reaction SiO* → O* + Si* on Ru/Si-terminated CsCl-type RuSi(110) by rev-vdW-DF2 -> d(O–Si) at the transition state for the bond being cleaved 2.22 angstrom, modulus of the imaginary harmonic frequency of the transition structure on a rigid slab 218 1/cm, Q_ads^TS (Bader, net) -0.75 e, ΔE_ZPE‡ for the forward reaction -0.03 eV
SiF2N(CH3)2 adsorbed on Ni-terminated δ-Ni2Si(100) (axes b < a < c) by rev-vdW-DF2 -> q_ads (Bader) 0.08 e, Δφ on adsorption at 1.05 nm² per adsorbate -0.24 eV, highest harmonic wavenumber of the adsorbate 3002 1/cm
α-quartz SiO2 (space group P3221), N on O's site next to interstitial Cu, charge +2, spin 1, about C1 symmetry, nucleus: N with 2 Si at 1.76 to 1.77 Å and 1 Cu at 1.85 Å, part of the defect and with the most spin by HSE06 -> smallest-magnitude principal value of the ¹⁴N hyperfine tensor -1.06 MHz, intermediate-magnitude principal value of the ¹⁴N hyperfine tensor 8.55 MHz, largest-magnitude principal value of the ¹⁴N hyperfine tensor 58.5 MHz, core-polarization correction to the ¹⁴N Fermi-contact hyperfine coupling -22.1 MHz
planar-constrained hexagonal h-Ga0.75Sc0.25N with 2.08% of the cations replaced by Y, stress-free, one quasi-random Ga35Sc12YN48 cell by LDA (remark: not checked against measurements) -> a-axis lattice parameter 3.404 angstrom, c-axis lattice constant 4.523 angstrom
bare W(110), reaction Ru(EtCp)2 → C14H17Ru* + H* (by C-H scission; Ru(EtCp)2 = bis(ethylcyclopentadienyl)ruthenium) at a full inhibitor layer of aniline (bound by aniline → C6H6N* + ½ H2; 2.0 per nm²), less one molecule per cell,, 1.48 nm² cell by r2SCAN+rVV10 -> transition-state Bader charge of the reacting W atom 0.35 e, transition-state Bader charge of the reacting C atom -0.53 e, transition-state Bader charge of the reacting H atom -0.18 e
cyclic surface species [CH(SiI3)CHCHCHCH] on the Si termination of TaSi2(10-12) by rev-vdW-DF2 (remark: this method missed its lab check) -> adsorbate binding energy (negative = attractive) -1.48 eV, E_form using HI, SiH4, CH4 and H2 gases as references 2.33 eV
one Si atom on free-standing graphene with a divacancy by rev-vdW-DF2 on r2SCAN+rVV10 geometries (remark: r2SCAN+rVV10 missed the one such barrier measured; only between two bound sites, not for getting free; partly strain, at r2SCAN+rVV10's lattice constant) -> barrier to pass through the sheet from its deepest site 5.01 eV
Al in place of one Co atom 4.1 Å below the Al/Co-terminated CoAl(110) surface by rev-vdW-DF2 (remark: this method missed its lab check on pure metals) -> substitution energy of Al for Co relative to solid Al and ferromagnetic bulk Co 1.78 eV
reaction TaF5(g) + 5/3 NH3(g) → TaN(s) + 1/3 N2(g) + 5 HF(g) by r2SCAN+rVV10//rev-vdW-DF2 (remark: this method missed its lab check, putting depositions too far uphill) -> reaction energy without zero-point or thermal corrections 4.43 eV, Gibbs reaction energy at 200 °C, all gases at 1 bar each 2.73 eV, Gibbs reaction energy at 300 °C, all gases at 1 bar each 2.42 eV, Gibbs reaction energy at 400 °C, all gases at 1 bar each 2.10 eV
2H-WSe2 (space group P63/mmc), Cl on Se's site next to interstitial H, 2H polytype, at the measured lattice, charge 0, atom: Se with 3 W at 2.50 to 2.54 Å, 3.8 Å from the defect by HSE06 ΔSCF on r2SCAN geometries (remark: such values missed their lab check, which had only other elements) -> change in selenium 3d binding energy from its perfect-crystal value -0.12 eV
gas-phase reaction SiMe(NH2)3 → Si(NH2)3 + Me by ωB97M(2)//PBE0-D3(BJ) -> bond strength as the dissociation enthalpy at T = 298 K 400.8 kJ mol⁻¹
amorphous sp²-bonded BN, one H2 molecule by r2SCAN+rVV10 (remark: not checked against measurements; the glass is a bond-switching model; for the intact gas, which may also react with the glass) -> solution energy E_sol at the lowest-energy site (gas-phase reference, negative = bound, median over 5 simulation cells) -0.16 eV, zero-point-corrected solution energy at the lowest-energy site (gas-phase reference, negative when bound, median over 5 cells) -0.11 eV